Calculated properties

When NaHSe (phase not stated) is measured, the formation enthalpy is -27.8 kcal/mol (298 K). r2SCAN predicts that NaHSe (space group Ama2) has a ΔHf of -0.7 eV per atom.
r2SCAN+rVV10 predicts that Hg2NaAsBr2 (space group I-42d) has a ΔHf of -0.7 eV per atom.
r2SCAN+D4 predicts that SbPCl10 (space group P4/n) has a ΔHf of -0.9 eV per atom.
r2SCAN predicts that Au3MnSc2 (space group C2/m) has a ΔHf of -0.7 eV per atom.
r2SCAN gives Y3Sn2Si (space group C2/m) a ΔHf of -0.8 eV per atom.
r2SCAN predicts that BiTlCs2F6 (space group Fm-3m) has a ΔHf of -2.6 eV per atom.
r2SCAN gives GaRa2O3Cl (space group P4/nmm) a ΔHf of -2.5 eV per atom.
PBE gives Y2PdBi2 (space group Pn-3m) a ΔHf of -0.8 eV per atom.
r2SCAN+rVV10 gives VCsF3 (space group P6_3/mmc) a ΔHf of -3.1 eV per atom.
PBE predicts that BaCu2GaS4 (space group Ama2) has a ΔHf of -0.9 eV per atom.
r2SCAN+rVV10 predicts that Sn3Cs2Se7 (space group C2) has a ΔHf of -0.7 eV per atom.
PBE gives Nb4SiSb2 (space group I4/mcm) a ΔHf of -0.5 eV per atom.
r2SCAN+rVV10 predicts that NiMgTl2Cl6 (space group P-3m1) has a ΔHf of -1.5 eV per atom.
PBE predicts that In2AuBa (space group Cmcm) has a ΔHf of -0.5 eV per atom.
r2SCAN+U gives quadruple perovskite Fe4Cu3CeO12 a ΔHf of -1.6 eV per atom.
r2SCAN+rVV10 gives RbK3Ni2C4 (space group P-3m1) a ΔHf of 0.1 eV per atom.